rev-vdW-DF2 gives AlCl2 on Al/Rh-terminated RhAl(110) (remark: this method missed its lab check) a formation energy relative to Al(s), HCl(g) and H2(g) of -3.83 eV. HSE06 on r²SCAN+rVV10 geometries predicts that P42/nmc tetragonal HfO2, Sc on 18.8% of cation sites, compensating O vacancies on 4.69% of O sites (zero pressure, one Hf26Sc6O61 SQS) (remark: the same calculation in r2SCAN+rVV10 missed its lab check; the polar phase is strongly distorted; a more distorted form of the stress-free polar phase is lower; the tetragonal cell is distorted, and is tetragonal only on average; nearer to cubic than to tetragonal) has a ΔE relative to the polar Pca2_1 phase of -31.9 meV per formula unit. harmonic transition-state theory on optB88-vdW//rev-vdW-DF2 predicts that the reaction Mo((CH3)3CN)* → Mo* + (CH3)3CN* on Mo/N-terminated β-Mo2N(001) (remark: the same calculation in rev-vdW-DF2 missed its lab check on barriers; the program warned about an electronic state; the barrier may be too low, as DFT didn't follow the whole path) has a base-10 logarithm of the forward reaction rate constant in s⁻¹ at 200 °C of 2.4, a base-10 logarithm of the forward reaction rate constant in s⁻¹ at 300 °C of 4.3 and a base-10 logarithm of the forward reaction rate constant in s⁻¹ at 400 °C of 5.6. harmonic transition-state theory on rev-vdW-DF2 gives cyclo[C(CH2CH3)CH2CH2CH2CH]* → cyclo[C(CH2CH3)CH2CH2CHCH]* + H* on Al/Ni-terminated NiAl(110) (remark: this method missed its lab check on barriers) a base-10 logarithm of the forward reaction rate constant in s⁻¹ at 200 °C of 2.3, a base-10 logarithm of the forward reaction rate constant in s⁻¹ at 300 °C of 4.2, a base-10 logarithm of the forward reaction rate constant in s⁻¹ at 400 °C of 5.5, a log10 of the reverse rate coefficient in s⁻¹ per surface site at 300 °C, for unit coverages of the reacting species of 8.2 and a log10 of the fraction of gas-phase collisions with the surface that lead to reaction at 300 °C of -6.8. RPBE//r²SCAN+rVV10 gives the reaction SiMe2(NMe2)2 → SiMe2(NMe2)* + NMe2* (SiMe2(NMe2)2 = bis(dimethylamino)dimethylsilane) on non-crystalline RuO2 skin on Ru(0001) carrying 3.8 OH groups per nm² (native oxide of ruthenium, modelled) (1.57 nm² surface unit cell) (remark: r2SCAN+rVV10 missed its lab check on barriers; includes a change of the surface's moments; includes a rearrangement of the surface; its electronic state is in doubt; one patch of a glass that a learned potential made) an activation energy from the adsorbed state of 1.79 eV. optB88-vdW//r²SCAN+rVV10 predicts that a full inhibitor layer of butylsilane (bound by SiH3(nBu) → SiC4H11* + ½ H2) on clean TiN (100) facet (A = 1.78 nm², θ = 5.6 molecules nm⁻²) (remark: r2SCAN+rVV10 missed its lab check on layers' densities and losses; its electronic state is in doubt; the full layer is unfavourable at 200 °C and 100 Pa) has a mean per-molecule reaction energy (ΔE) of -0.60 eV and a reaction energy of putting back the most weakly held molecule of -0.53 eV. RPBE predicts that an isolated Mo adatom on Ag(100) (remark: the same calculation in r2SCAN+rVV10 missed its lab check on barriers) has an E_d (hopping, easiest direction) of 0.457 eV and an adatom–substrate atom exchange barrier of 0.423 eV. harmonic transition-state theory on r²SCAN+rVV10//rev-vdW-DF2 gives the reaction SiF2I* → SiFI* + F* on Si-terminated tetragonal MoSi2(112) (remark: the same calculation in rev-vdW-DF2 missed its lab check on barriers; only an estimate, as no saddle converged) a base-10 logarithm of the forward reaction rate constant in s⁻¹ at 200 °C of 9.0, a base-10 logarithm of the forward reaction rate constant in s⁻¹ at 300 °C of 9.6, a base-10 logarithm of the forward reaction rate constant in s⁻¹ at 400 °C of 10.0 and a log10 of the reverse rate coefficient in s⁻¹ per surface site at 300 °C, for unit coverages of the reacting species of 7.8.